Calculated properties

Q: What does rev-vdW-DF2 give for a two-dimensional (2D) nanosheet of hexagonal InGaS$_2$ (P6$_3$mc) (1L)?
A: The calculated minimum direct band gap is 2.002 eV.

Task: estimate the HSE result for tetragonal Ti$_5$Ge$_2$Sb (I4/mcm).
Answer: electronic DOS in a window of about ±0.4 eV centered on the Fermi energy 0.695 states/eV per atom

Task: estimate the LDA result for orthorhombic KLiCu$_2$Cl$_4$ (I222) (remark: without LO-TO splitting).
Answer: top zone-centre optical mode 386 cm⁻¹

Q: What does HSE give for TiMo6 (Fmmm)?
A: The electronic DOS in a window of about ±0.2 eV centered on the Fermi energy is 0.561 states/eV per atom.